With r2SCAN, we obtain for HfW2N3 in P2/m a computed band gap of 0.00 eV.
With TASK, we obtain for rhombohedral In2GaAlS6 in R3, rhombohedral (at 4 gigapascals) a computed band gap of 2.36 eV.
With PBEsol, we obtain for LiVF3 in P63/mmc (remark: not the ground state) a computed band gap of 0.34 eV.
With PBEsol, we obtain for orthorhombic dicadmium stannate (Cd2SnO4) in Pbam, orthorhombic a computed band gap of 0.33 eV.